DFT results

crystal & system & functional & remark & log10 P$_{rxn}$ per collision (upper limit, 100 °C, high-P limit) & log10 P$_{rxn}$ per collision (upper limit, 200 °C, high-P limit) & log10 P$_{rxn}$ per collision (upper limit, 300 °C, high-P limit) & log10 P$_{rxn}$ per collision (upper limit, 400 °C, high-P limit) \\
\hline
the gas-phase protolysis Ni(tmeda)Cl2 + N2H4 → Ni(NH2NH)(tmeda)Cl + HCl & tmeda: tetramethylethylenediamine & collision-limit rate theory on ωB97M-V//ωB97X-D3(BJ) & this method missed its lab check on rates; no saddle was found, and the real rate may be far lower; a ground state's spin is unsure & -20.0 & -15.9 & -13.3 & -11.4 \\